| formula | space group | case | functional | computed band gap [eV] |
|---|---|---|---|---|
| NaBH8O7 | P-1 | - | HSE06@PBE | 6.3 |
| Zr4Nb2C3N3 | P3m1 | - | WC | 0.0 |
| Cd2Sc2InGaO8 | C2/m | -3% biaxial strain in the (010) plane, other dimensions held | HSEsol | 3.4 |
| Co7Fe | P-6m2 | +1.6% biaxial strain parallel to (0001) | GGA-PBEsol | 0.0 |